## MgCd₂S₂Se in #156
PBE results
atomic volume: 26 Å^3/atom